Computed values

1. GaGeAsS (space group P3m1, trigonal): r²SCAN+rVV10 and r²SCAN strongest infrared line 279 cm-1, strongest infrared line's intensity 651 km/mol, total infrared intensity 716 km/mol, highest polar longitudinal frequency 336 cm-1
2. Ba2Cu5F14 (space group C2/c): r²SCAN and HSE06 strongest infrared line 455 cm-1, strongest infrared line's intensity 489 km/mol, total infrared intensity 4303 km/mol, highest polar longitudinal frequency 578 cm-1
3. praseodymium scandate (space group Pnma, orthorhombic): r2SCAN strongest infrared line 330 cm-1, strongest infrared line's intensity 741 km/mol, total infrared intensity 5395 km/mol, highest polar longitudinal frequency 657 cm-1
4. Sc2Se2S (space group Immm, orthorhombic): r2SCAN strongest infrared line 200 cm-1, strongest infrared line's intensity 1139 km/mol, total infrared intensity 3863 km/mol, highest polar longitudinal frequency 369 cm-1
5. Ca4Sb2S (space group I-42d, tetragonal): r²SCAN+rVV10 and r²SCAN strongest infrared line 200 cm-1, strongest infrared line's intensity 476 km/mol, total infrared intensity 2753 km/mol, highest polar longitudinal frequency 257 cm-1
6. BaGe2As2 (space group P4_2mc, tetragonal): r²SCAN+rVV10 and r²SCAN strongest infrared line 261 cm-1, strongest infrared line's intensity 292 km/mol, total infrared intensity 910 km/mol, highest polar longitudinal frequency 272 cm-1
7. Zn2CuF6 (space group P4_2/mnm, tetragonal): r²SCAN and HSE06 strongest infrared line 420 cm-1, strongest infrared line's intensity 857 km/mol, total infrared intensity 2049 km/mol, highest polar longitudinal frequency 543 cm-1
8. gamma-P3N5 (space group Imm2): r2SCAN strongest infrared line 767 cm-1, strongest infrared line's intensity 4051 km/mol, total infrared intensity 11637 km/mol, highest polar longitudinal frequency 1297 cm-1
9. Na2Al2Si3O10·2H2O (space group Fdd2): r2SCAN strongest infrared line 975 cm-1, strongest infrared line's intensity 1579 km/mol, total infrared intensity 14981 km/mol, highest polar longitudinal frequency 3703 cm-1
10. Y2O2(CN2) (space group P-3m1): r2SCAN strongest infrared line 2135 cm-1, strongest infrared line's intensity 3475 km/mol, total infrared intensity 7629 km/mol, highest polar longitudinal frequency 2229 cm-1
11. monoclinic Cu2SiS3 (space group Cc, monoclinic): r2SCAN strongest infrared line 339 cm-1, strongest infrared line's intensity 460 km/mol, total infrared intensity 1781 km/mol, highest polar longitudinal frequency 578 cm-1
12. VNa3OS3 (space group Cmc2_1, orthorhombic): r2SCAN strongest infrared line 888 cm-1, strongest infrared line's intensity 534 km/mol, total infrared intensity 2332 km/mol, highest polar longitudinal frequency 917 cm-1
13. TbCoO3 (space group Pnma): r²SCAN+U strongest infrared line 529 cm-1, strongest infrared line's intensity 695 km/mol, total infrared intensity 3842 km/mol, highest polar longitudinal frequency 691 cm-1
14. BaSn2O4H2 (space group P2_1/m, monoclinic): r²SCAN+rVV10 and r²SCAN strongest infrared line 3335 cm-1, strongest infrared line's intensity 2257 km/mol, total infrared intensity 6853 km/mol, highest polar longitudinal frequency 3667 cm-1
15. BiCaO3 (space group R3, rhombohedral): r2SCAN strongest infrared line 236 cm-1, strongest infrared line's intensity 674 km/mol, total infrared intensity 3954 km/mol, highest polar longitudinal frequency 604 cm-1
16. SrZnSe2O8 (space group R-3, rhombohedral): r2SCAN strongest infrared line 853 cm-1, strongest infrared line's intensity 1906 km/mol, total infrared intensity 5011 km/mol, highest polar longitudinal frequency 915 cm-1
17. RbErS2 (space group R-3m): r²SCAN+rVV10 and r²SCAN strongest infrared line 181 cm-1, strongest infrared line's intensity 1062 km/mol, total infrared intensity 1335 km/mol, highest polar longitudinal frequency 300 cm-1
18. Al6Ge5 (space group R-3c): r2SCAN strongest infrared line 255 cm-1, strongest infrared line's intensity 1146 km/mol, total infrared intensity 4822 km/mol, highest polar longitudinal frequency 348 cm-1
19. Sr4OF6 (space group P4_2/nmc, tetragonal): r2SCAN strongest infrared line 238 cm-1, strongest infrared line's intensity 731 km/mol, total infrared intensity 2898 km/mol, highest polar longitudinal frequency 461 cm-1
20. distorted perovskite calcium hafnium sulfide: r2SCAN strongest infrared line 124 cm-1, strongest infrared line's intensity 479 km/mol, total infrared intensity 4250 km/mol, highest polar longitudinal frequency 387 cm-1
21. AgC2N2H4S (space group P-1, triclinic): r²SCAN+rVV10 and r²SCAN strongest infrared line 2128 cm-1, strongest infrared line's intensity 1108 km/mol, total infrared intensity 2422 km/mol, highest polar longitudinal frequency 3481 cm-1
22. Cu2MoO4 (space group Fd-3m): r2SCAN strongest infrared line 716 cm-1, strongest infrared line's intensity 2464 km/mol, total infrared intensity 2751 km/mol, highest polar longitudinal frequency 748 cm-1
23. Ga2Mg2BaN4 (space group Cm, monoclinic): r2SCAN strongest infrared line 459 cm-1, strongest infrared line's intensity 1430 km/mol, total infrared intensity 8838 km/mol, highest polar longitudinal frequency 696 cm-1
24. manganese(II) hexacyanoferrate(II) (space group P-31m, trigonal): r²SCAN and HSE06 strongest infrared line 2048 cm-1, strongest infrared line's intensity 4053 km/mol, total infrared intensity 10114 km/mol, highest polar longitudinal frequency 2108 cm-1